PBEsol on r²SCAN geometries gives Ge_i in a-SiCN:H ([H] = 39 at.%) (ensemble mean over amorphous models, lowest-energy site in each) (remark: not checked against measurements; the glass is a bond-switching model) a (2+/0) level relative to the valence band maximum of 0.61 eV.
hybrid DFT (HSE06) predicts that interstitial Si (Si_i) in ZnInGaO4 (zinc indium gallium oxide) in R3m, #160 (remark: a lower state may be missing; the guest may have taken a host atom's site; a less sure level; the host's gap may be too narrow; this method missed its lab check) has a (3+/2+) level relative to the valence band maximum of 2.91 eV and a (3+/2+) level's depth below the conduction band minimum of 0.13 eV.
DFT (r2SCAN) predicts that dangling bond on a silicon atom with two Si and one O nearest neighbors, in the vicinity of the Al2O3/Si(001) interface (0.6 Å into the Si from interface 1, the upper (001) face of Si against Al2O3, total charge 0, reaction: Si-H + H2O → Si-OH + H2) (remark: one path at one site in one model; not checked against measurements) has a forward energy barrier of 1.31 eV, a reverse activation energy of 1.30 eV and a reaction energy of 0.02 eV.
rev-vdW-DF2 with spin-orbit coupling predicts that an antiparallel-stacked ZrSe2 bilayer in the AbC AcB configuration (2 GPa pressure applied perpendicular to the layers, first letter is the lowest site, anion sites in capitals) (remark: not checked against measurements) has a V_top − V_bottom (mean electrostatic potential at each layer's atoms) of 84.5 mV.
r²SCAN+rVV10 gives atomic Cl adsorbed on W(110), with half a layer of O in threefold hollows (2×1) (surface coverage 0.88 /nm²) an E_def,surf of 0.15 eV, an interaction energy of the deformed adsorbate and surface of -4.11 eV, a nonlocal dispersion component of E_ads of -0.22 eV, a ZPE change on adsorption of 0.03 eV and a highest adsorbate harmonic frequency of 280 1/cm.
LAK on r²SCAN geometries gives an H atom (neighbours Zn at 1.99 Å (which has 4 O), In at 2.21 Å (4 O); nearest O at 2.35 and 2.38 Å) with the most spin in its sphere at interstitial H (charge 0; as H on metal; nearest metals Zn at 2.0 Å, In at 2.2 Å, Zn at 2.6 Å, In at 2.8 Å and In at 3.1 Å) in amorphous multicomponent oxide with In, Ga and Zn cations in a mole ratio of 4:1:1 (remark: a learned potential made the glass; the structure isn't a minimum in HSE06; this form is never the stable one in HSE06) an isotropic hyperfine coupling a_iso(¹H) of 1055 MHz, a principal hyperfine parameter Aii of ¹H (smallest in magnitude) of 1052 MHz, a ¹H A-tensor principal value (middle by absolute value) of 1054 MHz and a principal ¹H hyperfine coupling constant of greatest magnitude of 1058 MHz.
ωB97M-V//PBE0-D3(BJ) predicts that the gas-phase reaction Ge(NEt2)4 + NH3 → Ge(NH2)(NEt2)3 + HNEt2 (remark: not checked against measurements) has an enthalpy of reaction at 298 K of 1.4 kJ mol⁻¹, a free energy change ΔG for the reaction at 298 K, 1 bar of -13 kJ mol⁻¹, a free energy change ΔG for the reaction at 500 K, 1 bar of -24 kJ mol⁻¹ and a free energy change ΔG for the reaction at 700 K, 1 bar of -35 kJ mol⁻¹.
ωB97M-V without VV10//ωB97X-D3(BJ) gives gaseous C2F5 (name: pentafluoroethyl radical) (remark: not checked against measurements) an isotropic static electronic polarizability of 4.64 Å^3.
transition-state theory on optB88-vdW//r²SCAN+rVV10 gives the reaction O-H* + Hf(NMe2)4 → O-Hf(NMe2)3* + HNMe2 (Hf(NMe2)4 = tetrakis(dimethylamido)hafnium) at a full inhibitor layer of butanethiol (bound by BuSH + OH* → C4H9S* + H2O; 2.7 per nm²), less one molecule per cell, on a-TiO2 (4.1 OH/nm²) (A = 1.46 nm², P = 10 Pa) (remark: not checked against measurements; one patch of a glass that a learned potential made; with estimated vibrations) an Arrhenius activation energy for desorption of the gaseous product at 250 °C of 0.75 eV and a common logarithm of k_des in s⁻¹ for the volatile product at 250 °C of 10.7.
ωB97M-V//ωB97X-D3(BJ) gives the gas-phase dissociative electron attachment e⁻ + AlH2Et → AlH2⁻ + C2H5 (remark: not checked against measurements) a 0 K thermochemical threshold energy of 2.21 eV.
rev-vdW-DF2 predicts that the band of the bend of SiH bonded to three Si (2 modes per cell) at the reacting site after the step GeH4(g) → GeH3* + H* (at two neighbouring top atoms (bare Si and bare Si)) on otherwise hydrogen-terminated Si(111) surface (cell covering 1.2 square nanometres) (remark: not checked against measurements; the product may have lower forms) has an IIR per cell (E ⊥ surface) of 0.1 km/mol.
HSE06 + Boltzmann transport with a constant relaxation time gives Zr2InC MAX phase in P63/mmc (r2SCAN structure) (remark: the same calculation in r2SCAN missed its lab check on Hall coefficients for a constant mean free path; the mean Hall coefficient's sign depends on the scattering that is assumed; so anisotropic that a polycrystal's value can lie far from the mean) an ordinary RH at 295 K (H ∥ a, low-field limit, negative if electron-like) of -4.49 ×10⁻¹⁰ m³/C, a low-field ordinary RH (295 K, H ∥ c) of 2.44 ×10⁻¹⁰ m³/C and an ordinary RH at 295 K (low-field limit, directional average, negative if electron-like) of -2.18 ×10⁻¹⁰ m³/C.